Simulation summary

## 3C-silicon carbide (F$\bar{4}$3m), substitutional gold impurity at the silicon site, 3C polytype, charge +1, spin 1, about C1 symmetry, nucleus: C with 4 Si at 1.88 to 1.89 Å, 6.38 Å from the atom with the most spin
PBEsol on HSE06 geometries results
remark: the ground state is unsure
A$_{iso}$(¹³C): 5.13 MHz
dipolar ¹³C hyperfine coupling constant T (A∥ = a$_{iso}$ + 2T): 1.42 MHz
Voronoi atomic spin population ρ: 0.026 electrons

## C (Fd-3m), S on C's site, charge -1, spin 1/2, about C2v symmetry, nucleus: C with 4 C at 1.52 to 1.55 Å, 3.75 Å from the atom with the most spin, mean of 4 alike
HSE06 results
remark: probably depends on the cell's size
A$_{iso}$(¹³C): 26.7 MHz
dipolar ¹³C hyperfine coupling constant T (A∥ = a$_{iso}$ + 2T): 1.03 MHz
Voronoi atomic spin population ρ: 0.012 electrons
local s-channel spin population (PAW-sphere projection): 0.004 electrons
atomic p spin population ρ$_p$ (PAW sphere): 0.005 electrons